Computed values

α-PdCl2(110) surface, reaction PdH* + Cl* → Pd vacancy + PdHCl(g) at a top Pd atom (originally bonded to 4 Cl), 1.55 nm² surface cell by rev-vdW-DF2//r2SCAN+rVV10 (remark: not checked against measurements) -> etch product desorption energy 3.94 eV
fluorinated m-HfO2(-111) with 18.3 F/nm², reaction Hf(OCH3)4* → Hf vacancy + Hf(OCH3)4(g) at a top Hf atom (originally bonded to 6 F; already out on the surface, 6.3 Å from its lattice site), rebuilt surface, 1.31 nm² simulation cell by HSE06-D3(BJ)//r2SCAN+rVV10 (remark: not checked against measurements; includes a rearrangement of the surface; the surface has many rebuilt forms, and lower ones may exist; the surface is metastable, as it has a lower form) -> etch product desorption energy 3.60 eV
FeF3(01-12), fivefold site, reaction Fe(CH3)3* → Fe vacancy + Fe(CH3)3(g) at a top Fe atom (originally bonded to 5 F), 1.33 nm² surface cell by rev-vdW-DF2//r2SCAN+rVV10 (remark: not checked against measurements; a state may be metastable; its electronic state is in doubt) -> etch product desorption energy 4.01 eV
MgF2(110), reaction Mg(THF)2* + 2 F* → Mg vacancy + MgF2(THF)2(g) at a top Mg atom (originally bonded to 5 F), 1.58 nm² surface cell by ωB97M-V//r2SCAN+rVV10 (remark: not checked against measurements; a state may be metastable) -> etch product desorption energy 4.84 eV
amorphous form of ZrF4, reaction ZrBr3* + F* → Zr vacancy + ZrFBr3(g) at a top Zr atom (originally bonded to 6 F), 1.39 nm² surface cell by RPBE//r2SCAN+rVV10 (remark: not checked against measurements; a state may be metastable; one site of one small amorphous model) -> etch product desorption energy 0.00 eV
fluorinated alpha-Al2O3(0001), 10.2 F/nm², reaction Al(CH3CN)2* + 3 F* → Al vacancy + AlF3(CH3CN)2(g) at a top Al atom (originally bonded to 3 F and 3 O), rebuilt surface, 1.37 nm² simulation cell by r2SCAN+rVV10 (remark: not checked against measurements; a state may be metastable; the surface has many rebuilt forms, and lower ones may exist) -> etch product desorption energy 5.90 eV
5-fold site of α-AlF3(01-12), reaction Al(CF3COO)3* → Al vacancy + Al(CF3COO)3(g) at a top Al atom (originally bonded to 5 F), 1.92 nm² surface cell by HSE06-D3(BJ)//r2SCAN+rVV10 (remark: not checked against measurements; a state may be metastable) -> etch product desorption energy 4.74 eV
LaCl3(10-10), reaction La(acnac)2* + Cl* → La vacancy + LaCl(acnac)2(g) (acnac = 4-iminopent-2-en-2-olate) at a top La atom (originally bonded to 8 Cl), 1.96 nm² cell by rev-vdW-DF2//r2SCAN+rVV10 (remark: not checked against measurements) -> etch product desorption energy 4.31 eV
fluorinated bixbyite In2O3(111), F areal density 3.4 × 10¹⁴ cm⁻², reaction In(N2H4)* + 3 F* → In vacancy + InF3(N2H4)(g) at a top In atom (originally bonded to 3 O and 3 F), 1.78 nm² surface cell by r2SCAN+rVV10 (remark: not checked against measurements; a state may be metastable) -> etch product desorption energy 6.02 eV
NiCl2(10-14) with one added NiCl2 unit, reaction Ni(OCH3)* + Cl* → NiCl(OCH3)(g) at the added Ni atom (originally bonded to 4 Cl), 1.44 nm² surface cell by HSE06-D3(BJ)//r2SCAN+rVV10 (remark: not checked against measurements) -> etch product desorption energy 1.78 eV
chlorinated monoclinic HfO2(-111), with 9.2 Cl per nm², reaction Hf(CH3COO)* + 3 Cl* → Hf vacancy + HfCl3(CH3COO)(g) at a top Hf atom (originally bonded to 4 O and 3 Cl), 1.31 nm² cell by RPBE//r2SCAN+rVV10 (remark: not checked against measurements; includes the strain of a crowded layer; may include a rearrangement of the surface) -> etch product desorption energy -0.13 eV
CdF2(111), reaction CdI2* → Cd vacancy + CdI2(g) at a top Cd atom (originally bonded to 7 F), 1.50 nm² surface cell by rev-vdW-DF2//r2SCAN+rVV10 (remark: not checked against measurements; a state may be metastable) -> etch product desorption energy 3.64 eV
MnCl2(10-14), reaction Mn(NH2)2* → Mn vacancy + Mn(NH2)2(g) at a top Mn atom (originally bonded to 5 Cl), 1.58 nm² surface cell by HSE06-D3(BJ)//r2SCAN+rVV10 (remark: not checked against measurements) -> etch product desorption energy 3.72 eV
SnF4(001), reaction Sn(PEt3)* + 4 F* → Sn vacancy + SnF4(PEt3)(g) at a top Sn atom (originally bonded to 6 F), 1.65 nm² cell by r2SCAN+rVV10 (remark: not checked against measurements; a state may be metastable) -> etch product desorption energy 5.61 eV
β-PbF2(111), reaction Pb(PMe3)* + 2 F* → Pb vacancy + PbF2(PMe3)(g) at a top Pb atom (originally bonded to 7 F), 1.35 nm² cell by RPBE//r2SCAN+rVV10 (remark: not checked against measurements; the vacancy's form may be peculiar to r2SCAN+rVV10) -> etch product desorption energy 2.51 eV
CoF2(110), reaction Co(CH3)* + F* → Co vacancy + CoF(CH3)(g) at a top Co atom (originally bonded to 5 F), 1.25 nm² cell by HSE06-D3(BJ)//r2SCAN+rVV10 (remark: not checked against measurements) -> etch product desorption energy 3.36 eV